Relaxed structures from a DFT study of an O vacancy near the interface of amorphous SiO2 on β-Ga2O3(-201)

They can include metastable forms and reference structures, such as a clean host or a free molecule. Learned potentials proposed many of the starting structures, and made any amorphous part.

A periodic cell (Ga60O155Si33, charge +1, net moment 1 μB), relaxed in HSE06:
248
Lattice="10.5862 0 0 0.3246 10.5813 0 0 0 27.0751" pbc="T T T"
Ga 4.116 6.822 0.271
Ga 7.979 0.603 0.362
Ga 10.272 2.907 0.714
Ga 1.808 4.78 0.831
O 3.556 5.155 0.82
O 9.768 1.128 0.851
O 5.821 7.17 0.906
O 8.039 9.4 0.911
O 9.148 6.551 1.085
O 2.072 0.341 1.227
O 1.428 3.035 1.163
O 10.768 8.924 1.245
Ga 6.36 8.838 1.312
O 6.937 1.634 1.424
O 3.025 7.993 1.369
O 4.115 2.36 1.499
O 6.303 4.479 1.487
O 5.123 10.101 1.545
O 9.064 3.885 1.599
O 1.131 5.934 2.147
Ga 4.567 4.067 2.2
Ga 0.108 0.138 2.282
Ga 7.438 3.227 2.32
Ga 1.371 7.738 2.252
Ga 8.968 8.497 2.33
Ga 5.32 1.203 2.361
Ga 2.477 2.078 2.427
Ga 6.532 6.111 2.365
Ga 3.521 9.613 2.434
Ga 9.663 5.47 2.614
O 7.151 8 2.977
O 0.779 1.527 3.33
O 2.951 3.727 3.348
O 1.702 9.289 3.327
O 9.508 10.075 3.26
O 4.997 5.673 3.356
O 9.986 7.319 3.418
O 3.47 0.736 3.482
O 5.776 2.865 3.468
O 7.919 5.343 3.47
O 6.343 0.063 3.642
O 8.53 2.256 3.651
O 4.464 8.466 3.674
O 10.681 4.366 3.778
Ga 7.996 0.601 4.196
Ga 10.213 2.666 4.243
Ga 1.828 4.885 4.17
Ga 3.917 6.792 4.264
Ga 6.115 9.019 4.269
Ga 1.534 9.411 5.246
Ga 3.402 0.93 5.335
Ga 5.593 3.065 5.285
Ga 7.754 5.222 5.324
Ga 9.918 7.323 5.3
O 1.093 7.676 5.676
O 3.212 9.824 5.831
O 5.093 1.388 5.868
O 7.285 3.536 5.855
O 9.45 5.647 5.877
O 0.044 0.016 6.014
O 1.675 4.931 6.046
O 6.556 6.412 6.021
O 8.718 8.509 5.997
O 7.879 0.708 6.058
O 2.241 2.136 6.08
O 10.081 2.793 6.093
O 4.433 4.242 6.079
O 3.81 7.005 6.087
O 5.99 9.146 6.083
Ga 6.078 0.357 7.145
Ga 0.686 1.553 7.101
Ga 8.285 2.454 7.098
Ga 2.883 3.664 7.109
Ga 10.488 4.54 7.103
Ga 5.037 5.776 7.107
Ga 2.071 6.647 7.081
Ga 7.179 7.917 7.108
Ga 4.216 8.801 7.129
Ga 9.368 10.039 7.053
O 9.484 1.21 8.094
O 1.095 3.327 8.144
O 3.255 5.402 8.111
O 0.511 6.093 8.077
O 5.41 7.536 8.084
O 2.642 8.203 8.059
O 7.593 9.668 8.078
O 4.828 10.357 8.104
O 6.755 1.877 8.162
O 8.934 3.955 8.154
O 10.417 8.921 8.201
O 1.694 0.476 8.313
O 6.093 4.708 8.308
O 8.236 6.805 8.275
O 3.912 2.604 8.365
Ga 9.921 7.272 8.831
Ga 7.761 5.145 8.917
Ga 1.495 9.386 8.86
Ga 3.362 0.946 8.981
Ga 5.581 3.063 8.975
Ga 9.346 1.32 9.949
Ga 0.946 3.418 10.036
Ga 3.12 5.507 9.979
Ga 5.258 7.651 9.962
Ga 7.423 9.799 9.961
O 6.985 8.066 10.378
O 9.157 10.215 10.368
O 4.817 5.944 10.453
O 0.42 1.758 10.558
O 2.629 3.859 10.6
O 2.018 6.755 10.748
O 9.814 7.292 10.674
O 4.171 8.903 10.665
O 1.303 9.398 10.682
O 5.974 0.352 10.813
O 3.14 1.134 10.787
O 5.625 3.23 10.822
O 7.66 5.19 10.78
O 10.352 4.565 10.922
O 8.315 2.27 11.267
Ga 7.961 7.027 11.609
Ga 10.213 9.159 11.605
Ga 0.489 6.171 11.688
Ga 2.688 8.355 11.734
Ga 5.726 4.91 11.812
Ga 1.48 0.696 11.909
Ga 6.417 1.826 11.972
Ga 3.53 2.791 12.025
Ga 8.764 4.127 11.986
Ga 4.654 10.441 11.95
O 8.623 8.649 12.432
O 10.365 0.166 12.617
O 6.352 6.472 12.613
O 2.928 9.991 12.67
O 4.752 1.576 12.771
O 4.182 4.412 12.828
O 0.681 7.855 12.823
Ga 9.114 1.401 12.95
O 1.913 2.301 12.923
O 8.958 5.945 12.938
O 1.415 5.147 13.003
O 3.644 7.268 12.989
O 6.972 3.684 13.165
O 5.69 9.36 13.162
O 7.471 0.732 13.338
O 9.684 3.095 13.34
Ga 7.463 9.502 13.53
Ga 3.083 5.678 13.598
Ga 0.836 3.538 13.74
Ga 5.371 7.631 13.713
Si 8.404 6.57 14.414
O 7.378 7.843 14.509
Si 0.546 7.883 14.458
Si 6.979 3.865 14.823
O 0.85 9.382 14.94
O 1.652 6.856 15.043
O 9.766 7.224 15.032
O 7.788 5.25 15.152
O 0.745 4.192 15.445
O 4.82 7.258 15.4
O 7.648 2.55 15.512
O 5.491 3.976 15.486
O 9.263 0.415 15.617
O 3.14 5.161 15.636
Si 1.502 5.499 15.946
Si 0.488 10.449 16.094
O 1.154 1.146 16.293
Si 8.104 1.28 16.395
O 3.229 2.805 16.422
Si 4.178 4.103 16.4
Si 4.856 8.047 16.762
O 3.907 9.384 16.842
O 6.863 0.362 16.896
O 6.383 8.499 17.136
Si 2.122 2.011 17.294
O 0.951 5.947 17.366
O 0.514 9.563 17.431
O 8.903 1.742 17.708
O 4.492 4.591 17.916
O 4.261 7.155 17.997
Si 6.75 9.805 18.001
O 3.035 1.069 18.206
O 8.112 4.163 18.185
O 1.302 2.953 18.33
Si 3.814 10.124 18.29
O 9.153 6.444 18.707
Si 4.882 5.916 18.803
O 6.482 6.133 18.808
Si 10.772 6.285 18.753
O 5.366 10.141 18.827
Si 8.457 2.747 18.868
Si 1 9.22 18.933
O 7.99 9.536 19.018
Si 7.911 5.483 19.1
O 2.585 9.468 19.144
O 0.767 7.671 19.289
O 7.087 2.226 19.567
Si 0.632 3.461 19.724
O 0.552 5.071 19.733
O 10.55 10.102 19.828
O 9.726 2.845 19.857
O 4.324 5.892 20.323
Si 9.003 9.809 20.258
O 7.911 4.996 20.643
O 8.106 0.463 21.106
Si 6.958 1.58 21.054
O 1.424 3.084 21.059
O 5.5 0.926 21.286
O 9.106 8.577 21.31
O 3.325 10.32 21.734
Si 4.417 5.6 21.929
Si 7.319 4.369 22.015
O 7.358 2.752 22.089
Si 4.152 0.848 22.172
O 3.548 2.323 22.213
O 5.756 4.731 22.169
Si 2.348 3.371 22.343
O 3.051 4.824 22.35
O 0.896 8.83 22.542
Si 9.837 8.691 22.753
Si 2.181 9.809 22.821
O 4.57 6.891 22.907
O 8.281 4.953 23.168
O 1.214 0.608 23.332
O 9.295 10.042 23.491
O 9.338 7.388 23.583
O 4.582 0.517 23.695
O 1.466 3.134 23.715
O 3.08 9.203 24.017
Si 8.299 6.249 24.124
O 6.769 6.665 24.313
Si 0.943 1.76 24.399
Si 5.248 7.191 24.376
Si 4.415 9.905 24.642
O 5.533 8.77 24.678
O 9.953 1.623 24.766
Si 9.003 0.281 24.874
O 8.806 5.81 25.591
O 4.292 6.672 25.557
O 7.688 0.759 25.651
O 1.695 1.488 25.829
O 9.89 9.71 25.907
O 4.09 10.494 26.121
O 0.323 7.262 26.343
O 1.796 9.447 26.309
Si 2.278 0.222 26.665
Si 0.38 8.833 26.654
Si 9.851 6.08 26.751
O 0.222 4.737 26.858

A periodic cell (Ga60O155Si33), relaxed in HSE06:
248
Lattice="10.5862 0 0 0.3246 10.5813 0 0 0 27.0751" pbc="T T T"
Ga 4.113 6.833 0.298
Ga 7.992 0.604 0.383
Ga 10.279 2.907 0.693
Ga 1.79 4.773 0.743
O 9.783 1.125 0.841
O 3.541 5.161 0.808
O 5.824 7.177 0.91
O 8.043 9.402 0.909
O 1.448 3.026 1.106
O 9.057 6.542 1.069
O 2.071 0.324 1.228
Ga 6.37 8.839 1.333
O 10.769 8.901 1.263
O 6.956 1.639 1.443
O 3.023 7.997 1.388
O 4.132 2.375 1.508
O 6.31 4.481 1.5
O 9.092 3.875 1.619
O 5.132 10.106 1.555
O 0.966 5.975 1.866
Ga 4.565 4.092 2.243
Ga 0.131 0.134 2.288
Ga 7.453 3.242 2.335
Ga 1.401 7.679 2.328
Ga 8.993 8.496 2.319
Ga 5.325 1.212 2.37
Ga 2.485 2.12 2.433
Ga 6.539 6.113 2.384
Ga 3.528 9.613 2.45
Ga 9.704 5.479 2.582
O 7.17 8.005 2.984
O 0.786 1.559 3.309
O 1.694 9.306 3.34
O 9.512 10.089 3.252
O 2.954 3.727 3.363
O 5.017 5.698 3.374
O 10.032 7.329 3.419
O 3.472 0.745 3.481
O 5.796 2.864 3.482
O 7.955 5.349 3.471
O 6.348 0.064 3.655
O 8.56 2.287 3.671
O 4.445 8.461 3.684
O 0.187 4.444 3.77
Ga 8.008 0.623 4.185
Ga 10.26 2.746 4.219
Ga 1.937 5.043 4.176
Ga 3.738 6.77 4.181
Ga 6.097 9.006 4.263
Ga 3.411 0.938 5.328
Ga 5.601 3.074 5.289
Ga 7.775 5.227 5.314
Ga 9.934 7.321 5.299
Ga 1.543 9.419 5.251
O 1.075 7.716 5.754
O 3.214 9.84 5.845
O 5.098 1.399 5.877
O 7.291 3.55 5.866
O 9.462 5.656 5.895
O 0.054 0.027 6.023
O 6.592 6.415 6.037
O 8.736 8.511 6.005
O 7.889 0.717 6.056
O 2.255 2.133 6.096
O 10.098 2.811 6.082
O 4.444 4.242 6.089
O 1.679 4.919 6.096
O 3.83 7.024 6.087
O 6.005 9.154 6.082
Ga 9.382 10.043 7.041
Ga 6.086 0.358 7.134
Ga 0.696 1.562 7.092
Ga 8.301 2.464 7.083
Ga 2.886 3.675 7.102
Ga 10.522 4.549 7.097
Ga 5.045 5.799 7.068
Ga 2.097 6.647 7.082
Ga 7.196 7.922 7.102
Ga 4.228 8.782 7.103
O 9.492 1.22 8.089
O 3.276 5.407 8.123
O 0.533 6.094 8.112
O 5.437 7.547 8.087
O 2.665 8.203 8.087
O 7.606 9.678 8.079
O 4.84 10.352 8.104
O 6.766 1.883 8.162
O 1.097 3.315 8.161
O 8.95 3.959 8.158
O 10.414 8.945 8.232
O 1.693 0.487 8.329
O 6.092 4.729 8.312
O 8.245 6.822 8.298
O 3.913 2.614 8.375
Ga 9.937 7.278 8.827
Ga 7.77 5.151 8.898
Ga 1.509 9.389 8.856
Ga 3.372 0.947 8.965
Ga 5.589 3.076 8.956
Ga 9.35 1.33 9.931
Ga 5.266 7.663 9.947
Ga 7.427 9.81 9.949
Ga 0.952 3.42 10.033
Ga 3.13 5.514 9.971
O 6.986 8.085 10.401
O 9.152 10.237 10.395
O 4.818 5.965 10.472
O 0.411 1.768 10.581
O 2.627 3.873 10.615
O 9.823 7.3 10.68
O 4.186 8.907 10.68
O 1.313 9.406 10.689
O 5.98 0.355 10.819
O 3.145 1.138 10.782
O 5.626 3.237 10.816
O 7.665 5.196 10.776
O 2.034 6.758 10.769
O 10.363 4.57 10.934
O 8.317 2.281 11.26
Ga 7.973 7.03 11.601
Ga 10.22 9.163 11.602
Ga 0.497 6.178 11.684
Ga 2.699 8.361 11.736
Ga 5.736 4.917 11.798
Ga 1.486 0.694 11.9
Ga 4.661 10.445 11.944
Ga 6.417 1.836 11.964
Ga 3.537 2.79 12.008
Ga 8.771 4.134 11.977
O 8.641 8.642 12.449
O 10.375 0.164 12.63
O 6.366 6.467 12.627
O 2.936 9.996 12.675
O 4.757 1.581 12.77
O 4.196 4.409 12.827
O 0.685 7.853 12.83
Ga 9.119 1.405 12.913
O 1.923 2.301 12.924
O 8.959 5.943 12.94
O 1.415 5.154 13.016
O 3.647 7.277 13.008
O 6.972 3.679 13.167
O 5.692 9.368 13.174
O 7.48 0.738 13.334
O 9.684 3.096 13.337
Ga 7.469 9.508 13.518
Ga 3.093 5.673 13.574
Ga 0.838 3.534 13.728
Ga 5.381 7.633 13.714
Si 8.396 6.57 14.408
O 7.377 7.849 14.515
Si 0.54 7.878 14.46
Si 6.975 3.863 14.819
O 0.841 9.378 14.945
O 9.76 7.216 15.036
O 1.646 6.862 15.062
O 7.779 5.251 15.153
O 0.746 4.182 15.441
O 4.831 7.253 15.406
O 7.641 2.55 15.519
O 5.486 3.967 15.491
O 9.248 0.402 15.633
O 3.138 5.157 15.636
Si 1.498 5.493 15.939
Si 0.476 10.443 16.095
O 1.14 1.142 16.297
Si 8.091 1.276 16.395
O 3.22 2.802 16.436
Si 4.171 4.1 16.399
Si 4.856 8.044 16.765
O 3.907 9.381 16.843
O 6.846 0.364 16.901
O 6.379 8.495 17.154
Si 2.107 2.006 17.297
O 0.945 5.924 17.367
O 0.508 9.558 17.434
O 8.882 1.736 17.715
O 4.487 4.588 17.916
O 4.252 7.154 17.998
Si 6.742 9.807 18.009
O 3.015 1.059 18.211
O 8.073 4.15 18.189
O 1.283 2.941 18.338
Si 3.805 10.117 18.292
Si 10.76 6.271 18.746
O 9.14 6.425 18.7
Si 4.869 5.913 18.805
O 6.469 6.136 18.819
O 5.355 10.143 18.834
Si 8.427 2.737 18.872
Si 0.993 9.207 18.932
O 7.982 9.544 19.027
Si 7.894 5.473 19.103
O 2.579 9.45 19.142
O 0.752 7.658 19.281
O 7.062 2.208 19.577
Si 0.607 3.452 19.728
O 0.536 5.063 19.736
O 10.549 10.092 19.831
O 9.698 2.845 19.857
O 4.302 5.885 20.321
Si 9.002 9.807 20.266
O 7.898 4.985 20.645
O 8.121 0.468 21.112
Si 6.952 1.563 21.068
O 1.383 3.073 21.069
O 5.511 0.878 21.316
O 9.096 8.572 21.312
O 3.328 10.284 21.728
Si 4.397 5.589 21.927
Si 7.304 4.361 22.019
O 3.541 2.306 22.135
O 7.338 2.745 22.094
Si 4.138 0.828 22.169
O 5.739 4.723 22.16
Si 2.339 3.345 22.334
O 3.037 4.8 22.34
O 0.885 8.807 22.534
Si 9.826 8.676 22.761
Si 2.169 9.788 22.814
O 4.532 6.876 22.904
O 8.268 4.939 23.169
O 1.2 0.598 23.285
O 9.289 10.022 23.502
O 9.324 7.366 23.572
O 4.514 0.551 23.715
O 1.492 3.098 23.719
O 3.058 9.197 24.021
Si 8.278 6.239 24.127
O 6.744 6.659 24.268
Si 0.951 1.722 24.392
Si 5.231 7.199 24.364
O 5.535 8.786 24.597
Si 4.396 9.9 24.641
O 9.962 1.6 24.756
Si 9.01 0.26 24.893
O 8.749 5.81 25.596
O 4.292 6.717 25.568
O 7.698 0.751 25.663
O 1.714 1.42 25.801
O 9.908 9.697 25.914
O 4.092 10.436 26.139
O 0.267 7.237 26.323
O 1.796 9.392 26.322
Si 2.274 0.167 26.678
Si 0.371 8.794 26.682
O 0.159 4.679 26.777
Si 9.807 6.054 26.762

A periodic cell (Ga120O311Si66, charge +2), relaxed in HSE06:
497
Lattice="10.9108 10.5813 0 -10.2616 10.5813 0 0 0 27.0751" pbc="T T T"
Ga -6.501 6.829 0.306
Ga 4.17 6.84 0.262
Ga -2.268 11.157 0.352
Ga 8.338 11.204 0.362
Ga 0 13.49 0.597
Ga 2.059 15.353 0.686
Ga -0.293 2.895 0.842
O 3.629 5.158 0.803
O -0.483 11.701 0.822
O -0.799 1.133 0.912
O -4.782 7.177 0.932
O 5.893 7.191 0.854
O -2.525 9.376 0.912
O 8.08 9.435 0.919
O 3.807 15.751 0.858
Ga 1.893 4.801 0.995
O -1.352 6.582 1.11
O 1.731 13.622 1.129
O -1.35 17.071 1.051
O 1.454 3.053 1.234
O -8.183 10.906 1.233
O 2.393 10.945 1.238
Ga -4.212 8.837 1.33
Ga 6.422 8.848 1.33
O 0.245 8.909 1.267
O 0.499 19.474 1.289
O -7.559 7.992 1.395
O 3.102 8.038 1.351
O -3.305 12.179 1.423
O 7.247 12.238 1.385
O -3.912 14.988 1.395
O -1.594 3.914 1.531
O -4.349 4.503 1.487
O -5.449 10.103 1.54
O -6.128 12.937 1.5
O 4.423 12.953 1.486
O 5.162 10.093 1.58
O -1.167 14.416 1.595
O 1.131 16.573 1.675
Ga 0.465 10.746 2.241
Ga -5.634 14.639 2.172
Ga 4.829 14.667 2.224
Ga -3.579 16.639 2.164
Ga 1.486 7.773 2.277
Ga -1.582 8.481 2.324
Ga -10.088 10.646 2.308
Ga 5.641 11.811 2.334
Ga -2.787 13.772 2.294
Ga 7.706 13.821 2.285
Ga -1.221 19.092 2.322
Ga -4.127 6.119 2.392
Ga -7.067 9.594 2.416
Ga -4.925 11.772 2.353
Ga -7.749 12.641 2.448
Ga 2.788 12.663 2.404
Ga 1.789 18.128 2.432
O 1.536 5.971 2.504
Ga 3.611 9.577 2.514
Ga -0.56 16.041 2.532
Ga -1.072 5.453 2.639
O -3.408 8.002 2.987
O 7.233 8.046 2.979
O 5.107 5.678 3.233
O 0.796 1.519 3.343
O -8.88 9.313 3.342
O -1.025 10.061 3.253
O 9.544 10.076 3.312
O 1.117 12.105 3.335
O 2.993 3.728 3.369
O -0.618 7.261 3.415
O 1.788 9.281 3.353
O 3.277 14.244 3.408
O -2.313 15.904 3.41
O 5.319 16.254 3.43
O -0.234 17.873 3.417
O -2.744 5.326 3.486
O -6.766 11.315 3.484
O 3.818 11.304 3.482
O -4.464 13.456 3.456
O 6.081 13.462 3.461
O -2.064 2.294 3.626
O -3.875 10.662 3.643
O 6.71 10.746 3.642
O 0.033 4.324 3.663
O 4.633 8.44 3.748
O -6.059 8.532 3.684
O -1.719 12.837 3.66
O 0.446 14.968 3.749
O 2.607 17.112 3.797
Ga 1.753 4.814 4.097
Ga -0.381 2.636 4.231
Ga -2.214 11.171 4.189
Ga 8.373 11.219 4.191
Ga -0.035 13.273 4.211
Ga -6.597 6.893 4.3
Ga -4.414 9.048 4.28
Ga 6.257 9.126 4.259
Ga 2.159 15.393 4.253
Ga 4.784 6.778 4.577
Ga -9.069 9.416 5.241
Ga 1.547 9.41 5.248
Ga -2.529 15.806 5.239
Ga -2.867 5.22 5.345
Ga -0.682 7.319 5.289
Ga -6.859 11.494 5.332
Ga 3.721 11.527 5.325
Ga -4.672 13.644 5.271
Ga 5.887 13.662 5.274
Ga -0.359 17.901 5.286
O 1.084 7.674 5.646
O -1.147 5.629 5.84
O 6.393 6.442 5.787
O 3.219 9.835 5.838
O -3.328 3.534 5.864
O 1.684 4.962 5.945
O -7.391 9.823 5.854
O -5.174 11.976 5.868
O 5.406 11.985 5.881
O -2.993 14.151 5.856
O -0.872 16.239 5.883
O 1.316 18.35 5.855
O 0.031 0.042 6.013
O -4.044 6.422 6.041
O -1.871 8.508 5.995
O 8.678 8.511 5.982
O 0.375 10.59 6.018
O -0.506 2.812 6.075
O -6.775 7.028 6.131
O 3.801 6.984 6.085
O -4.585 9.163 6.095
O 6.001 9.171 6.084
O -2.37 11.292 6.051
O 8.206 11.306 6.059
O -8.026 12.715 6.064
O 2.561 12.72 6.093
O -0.183 13.384 6.076
O -5.826 14.841 6.071
O 4.734 14.831 6.097
O 1.974 15.492 6.109
Ga 2.044 6.653 7.021
Ga 9.367 10.05 7.038
Ga 0.675 1.557 7.091
Ga -2.321 2.458 7.101
Ga 2.87 3.654 7.069
Ga -0.128 4.54 7.084
Ga -5.574 5.79 7.125
Ga -3.416 7.926 7.121
Ga 7.163 7.976 7.112
Ga -6.387 8.796 7.149
Ga 4.201 8.819 7.129
Ga -1.215 10.04 7.053
Ga -4.187 10.933 7.137
Ga 1.006 12.136 7.1
Ga -1.973 13.038 7.071
Ga 3.19 14.249 7.14
Ga 0.216 15.122 7.102
Ga 2.368 17.247 7.101
Ga 4.958 5.755 7.215
Ga 6.389 10.964 7.156
O 0.5 6.093 8.031
O 2.635 8.189 8.037
O -1.11 1.234 8.094
O 1.091 3.35 8.112
O -1.667 3.965 8.146
O 3.214 5.395 8.1
O 5.422 7.521 8.062
O -5.17 7.551 8.105
O -7.948 8.205 8.109
O -2.986 9.674 8.081
O 7.583 9.689 8.085
O -5.763 10.365 8.106
O 4.826 10.351 8.119
O -0.776 11.793 8.087
O -3.506 12.461 8.142
O 3.563 15.993 8.133
O 0.803 16.669 8.101
O -0.167 8.914 8.197
O 7.07 12.467 8.181
O 1.403 13.893 8.161
O -1.334 14.528 8.154
O -2.066 17.378 8.215
O 0.112 19.531 8.232
O -4.509 4.717 8.319
O -2.348 6.803 8.27
O 2.017 11.049 8.315
O -8.583 11.069 8.314
O -6.358 13.194 8.349
O -4.166 15.286 8.29
O 4.227 13.184 8.382
Ga -0.664 7.266 8.825
Ga -0.378 17.863 8.81
Ga -2.838 5.152 8.921
Ga -9.113 9.396 8.861
Ga 1.495 9.377 8.857
Ga -2.497 15.72 8.909
Ga -6.91 11.534 8.973
Ga 3.676 11.526 8.99
Ga -4.682 13.629 8.961
Ga 5.893 13.655 8.989
Ga -1.253 1.335 9.947
Ga -0.916 11.906 9.941
Ga 0.936 3.424 10.015
Ga 3.097 5.509 9.98
Ga -5.332 7.658 9.976
Ga 5.256 7.657 9.963
Ga -3.162 9.802 9.963
Ga 7.413 9.818 9.969
Ga 1.264 14.001 10.044
Ga 3.434 16.1 9.995
O 4.807 5.941 10.411
O -3.601 8.07 10.382
O 6.986 8.072 10.354
O -1.427 10.22 10.366
O 9.141 10.237 10.382
O 0.411 1.768 10.548
O 5.132 16.535 10.47
O 2.617 3.857 10.585
O 0.739 12.34 10.568
O 2.944 14.447 10.613
O 2.003 6.758 10.741
O -0.774 7.292 10.668
O -6.416 8.911 10.681
O 4.161 8.902 10.655
O 1.301 9.393 10.679
O -0.474 17.874 10.658
O 1.615 19.993 10.687
O -2.932 5.195 10.783
O -4.29 10.937 10.808
O 6.284 10.945 10.823
O -7.129 11.723 10.78
O 3.457 11.717 10.795
O -4.635 13.815 10.804
O 5.936 13.822 10.836
O -2.61 15.776 10.766
O 2.331 17.348 10.761
O -0.241 4.571 10.908
O 0.078 15.149 10.925
O -1.95 12.854 11.26
O 8.629 12.863 11.269
Ga -2.63 7.03 11.611
Ga -0.376 9.162 11.602
Ga -2.307 17.615 11.601
Ga -0.06 19.751 11.605
Ga 0.476 6.173 11.69
Ga -7.906 8.364 11.738
Ga 2.679 8.358 11.733
Ga 0.797 16.759 11.683
Ga -4.545 15.493 11.79
Ga 6.038 15.498 11.827
Ga -8.791 11.281 11.901
Ga 1.8 11.283 11.915
Ga -1.827 4.13 11.98
Ga -5.936 10.444 11.952
Ga 4.645 10.453 11.956
Ga -3.847 12.41 11.965
Ga 6.73 12.421 11.987
Ga -6.743 13.37 12.015
Ga 3.845 13.384 12.037
Ga -1.508 14.709 11.983
O -1.964 8.651 12.43
O 8.609 8.656 12.425
O -4.237 6.477 12.62
O 6.332 6.483 12.582
O 0.101 10.745 12.619
O 10.681 10.757 12.617
O -7.666 10.001 12.671
O 2.923 9.991 12.67
O 4.173 4.417 12.802
O 0.68 7.858 12.822
O -5.513 12.164 12.761
O 5.065 12.166 12.782
O 4.493 15.004 12.844
O 0.984 18.439 12.819
O 1.906 2.305 12.917
O -1.628 5.948 12.936
Ga -1.15 11.983 12.945
O 2.23 12.885 12.931
O -1.32 16.529 12.931
O 1.41 5.146 12.996
O -6.951 7.279 12.999
O 3.639 7.264 12.978
Ga 9.428 11.989 12.952
O 1.727 15.733 13.001
O -4.899 9.365 13.167
O 5.682 9.362 13.156
O -3.294 14.266 13.154
O 7.284 14.266 13.173
O -0.909 3.102 13.337
O -2.793 11.314 13.33
O 7.787 11.317 13.34
O -0.586 13.678 13.339
Ga -3.124 9.504 13.53
Ga 7.454 9.506 13.529
Ga 3.077 5.676 13.594
Ga 3.39 16.273 13.608
Ga 0.829 3.539 13.737
Ga -5.221 7.635 13.719
Ga 5.363 7.633 13.708
Ga 1.151 14.125 13.741
Si -2.182 6.571 14.415
Si -1.867 17.148 14.411
O -3.206 7.846 14.508
O 7.364 7.836 14.496
Si 0.547 7.886 14.459
Si 0.858 18.463 14.456
Si -3.614 3.868 14.832
Si -3.287 14.438 14.815
O 0.854 9.382 14.945
O 1.163 19.96 14.938
O 1.652 6.855 15.04
O -0.819 7.224 15.031
O 1.966 17.432 15.036
O -0.509 17.804 15.03
O -2.482 15.826 15.145
O -2.798 5.251 15.152
O 0.738 4.196 15.44
O -5.758 7.246 15.406
O 4.813 7.269 15.397
O 1.064 14.773 15.446
O -2.621 13.123 15.506
O 7.965 13.132 15.518
O -4.779 14.55 15.472
O 5.811 14.566 15.499
O 3.138 5.155 15.618
O -0.995 10.995 15.616
O 9.581 10.999 15.616
O 3.457 15.75 15.657
Si 1.501 5.498 15.943
Si 1.818 16.081 15.952
Si -10.106 10.447 16.093
Si 0.49 10.448 16.1
O 1.151 1.141 16.289
O 1.481 11.727 16.301
Si 4.173 4.096 16.389
Si -2.155 11.858 16.395
Si 8.424 11.862 16.402
O -7.041 13.382 16.409
O 3.554 13.392 16.434
Si 4.5 14.692 16.418
Si -5.719 8.037 16.769
Si 4.853 8.052 16.765
O -6.671 9.371 16.838
O 3.907 9.389 16.849
O -3.388 10.936 16.904
O 7.186 10.942 16.904
O -4.192 8.491 17.137
O 6.379 8.499 17.144
Si -8.138 12.583 17.29
Si 2.446 12.594 17.303
O 0.964 5.94 17.369
O 0.514 9.562 17.437
O 1.254 16.537 17.362
O 0.831 20.143 17.429
O -1.683 1.74 17.712
O -1.352 12.329 17.701
O 4.482 4.587 17.903
O 4.822 15.175 17.934
O -6.308 7.153 18.011
O 4.251 7.151 17.99
Si -3.828 9.795 18.008
Si 6.75 9.804 18.012
O -2.477 4.152 18.201
O -7.215 11.642 18.191
O 3.359 11.654 18.216
O -2.163 14.736 18.186
O 1.308 2.939 18.332
Si -6.768 10.114 18.285
Si 3.814 10.127 18.299
O 1.624 13.538 18.335
O -1.417 6.427 18.716
O -1.129 17.024 18.704
Si -5.688 5.917 18.823
Si 4.866 5.91 18.798
O -4.088 6.131 18.823
Si 0.202 6.273 18.761
O -5.218 10.128 18.826
O 5.365 10.142 18.837
O -3.796 16.706 18.805
Si 0.49 16.871 18.752
Si -2.124 2.737 18.881
Si 1.001 9.214 18.939
Si -1.808 13.322 18.868
Si 1.321 19.801 18.931
O -2.594 9.522 19.032
O 7.989 9.539 19.03
Si -2.662 5.473 19.117
O -8.004 9.464 19.134
Si -2.366 16.057 19.1
O 2.584 9.47 19.151
O 0.778 7.663 19.291
O 1.079 18.253 19.285
O -3.174 12.78 19.559
O 7.425 12.792 19.589
Si 0.645 3.446 19.73
O 0.576 5.058 19.738
Si 0.948 14.048 19.727
O 0.858 15.657 19.729
O -0.038 10.091 19.836
O 0.29 20.684 19.828
O -0.85 2.839 19.862
O -0.54 13.423 19.859
O 4.296 5.877 20.312
Si -1.582 9.796 20.274
Si 9.009 9.8 20.269
O 4.677 16.482 20.348
O -2.367 15.564 20.638
O -2.653 4.992 20.662
Si -3.315 12.141 21.049
O 1.434 3.054 21.062
O -2.161 11.031 21.119
O 8.45 11.032 21.129
Si 7.305 12.151 21.08
O 1.742 13.689 21.063
O -1.468 8.567 21.33
O -4.77 11.48 21.276
O 5.85 11.493 21.321
O -1.146 19.142 21.309
O -7.259 10.288 21.735
O 3.346 10.31 21.748
Si 4.394 5.595 21.922
Si -3.24 4.359 22.034
Si -2.964 14.938 22.01
Si 4.775 16.172 21.952
O -2.936 13.322 22.079
O 7.72 13.325 22.107
Si -6.108 11.395 22.177
Si 4.485 11.434 22.182
O -6.708 12.871 22.234
O 3.878 12.908 22.167
O -4.523 15.318 22.161
O 6.103 15.283 22.178
O 3.043 4.798 22.349
Si 2.686 13.959 22.337
Si 2.353 3.339 22.354
O 3.399 15.408 22.36
O 1.228 19.382 22.538
O 0.915 8.819 22.554
Si -0.73 8.683 22.77
Si -8.398 9.773 22.827
Si 2.194 9.809 22.832
Si -0.416 19.237 22.757
O 4.519 6.897 22.887
O -5.951 6.86 22.951
O -2.289 4.956 23.189
O -1.992 15.501 23.162
O -9.028 11.154 23.347
O 1.541 11.195 23.32
O -1.256 10.043 23.502
O 9.299 9.989 23.518
O -1.239 7.39 23.614
O -0.906 17.918 23.561
O 1.473 3.1 23.726
O -5.665 11.047 23.692
O 4.877 11.147 23.724
O 1.817 13.715 23.713
O -7.495 9.155 24.016
O 3.082 9.224 24.044
Si -1.983 16.814 24.098
Si -2.248 6.231 24.171
O 6.754 6.692 24.194
Si 5.24 7.215 24.333
Si 0.937 1.727 24.404
O -3.774 6.631 24.428
Si -5.304 7.156 24.434
Si 1.3 12.342 24.4
O 5.542 8.793 24.631
Si -6.168 9.866 24.649
O -0.646 1.612 24.722
O -5.039 8.741 24.721
Si 4.424 9.927 24.657
O -0.272 12.199 24.799
Si 9.335 10.844 24.882
Si -1.232 10.861 24.885
O 4.321 6.699 25.545
O -1.664 5.762 25.607
O -6.284 6.639 25.596
O -2.556 11.338 25.643
O -1.572 16.388 25.588
O 8.02 11.336 25.651
O -8.61 12.015 25.85
O 2.078 12.085 25.817
O -0.689 9.705 25.93
O 9.93 9.754 25.952
O -6.519 10.467 26.117
O 4.125 10.49 26.154
O 0.379 7.291 26.34
O -8.791 9.364 26.347
O 1.815 9.487 26.309
O 0.504 17.827 26.328
Si 0.418 8.855 26.666
Si -8.011 10.744 26.668
Si 2.637 10.827 26.684
O 0.425 15.219 26.699
Si 0.678 19.373 26.707
Si -0.65 6.104 26.777
Si -0.515 16.618 26.756
O 0.339 4.832 27.033
